First-principles data

Compound; Space group; Theory; Result
cubic MoNaRb2F6; Fm-3m; r²SCAN+U; theoretical band gap 4.61 eV
triclinic NiZnF4; P-1; r²SCAN+U; "rms displacement along one axis at 298 K (Zn) 0.092 Å; rms displacement along one axis at 298 K (Ni) 0.087 Å; rms displacement along one axis at 298 K (F) 0.107 Å"